derived from the RPA on the spins' coupling (on r²SCAN+U's orbitals) run on Mn2ZrF8·6H2O [C2/c] (remark: too small to rank the orders) finished: ΔE_RPA = E(FM) − E(lowest antiparallel order) = 1.8 meV per magnetic atom
PBEsol+DMFT at 600 K with a fixed double counting, paramagnetic run on Fe-Co compound Fe9Co7 [Pm-3m] finished: DMFT gap in the paramagnetic phase = 0.0 eV, largest equal-time local moment along one axis in DMFT = 2.64 Bohr magnetons, maximum persistent local magnetic moment along one axis in the paramagnetic state (DMFT) = 2.34 Bohr magnetons
HSE06 run on yttrium aluminum selenide YAlSe3 [Ama2] finished: calculated electronic band gap = 2.72 eV
r2SCAN run on BaSrNBr(10-14) [R3m] finished: γ_surf = 0.34 J/m^2